FeOCl [P2/c], -1.5% uniaxial strain along [100] / PBE / magnetic moment 0.00 μB/atom
FeN₂V [P-4m2] / r2SCAN / magnetic moment 0.77 μB/atom
Al₄Ce [I4/mmm] / r2SCAN+rVV10 / magnetic moment 0.18 μB/atom
BiCuMn₂Se₄ [Cm] / mBJ / magnetic moment 0.00 μB/atom